{"formula": "Ba2UNiO6", "sg": "Fm-3m", "xc": "AK13", "total magnetic moment per atom [Bohr magnetons per atom]": 0.20}